Simulation summary

Task: estimate the HSE06 result for a neutral zirconium-on-silver antisite defect in hexagonal ZrAgCu (space group P6̄m2) (relative to the pure elements, supercell of 36 atoms) (remark: doubtful: it includes the strain energy of another functional's geometry).
Answer: defect formation energy 1.38 eV

Q: What does PBE0 give for bismuth replacing antimony (13-fold site) in rhombohedral Ti₂Fe₃Sb₂ (space group R3m) (1-in-8 replacement)?
A: The calculated largest eigenvalue gap in the neighborhood of the Fermi level is 2.387 eV and the calculated gap between the highest occupied and lowest unoccupied levels is 2.387 eV.

Task: estimate the HSE06 result for bromine replacing chlorine (next to 1 Cu) in tetragonal Cs₂PdCuCl₆ (space group I4/mmm) (1-in-24 replacement).
Answer: DOS near E_F (about ±0.4 eV) 0.199 states/eV per atom

Task: estimate the PET-MAD-S 1.6 (machine-learned potential) result for arsenic replacing sulfur in trigonal Hg₄SSe₃ (space group P3m1) (1-in-4 replacement).
Answer: ΔE_sub 0.96 eV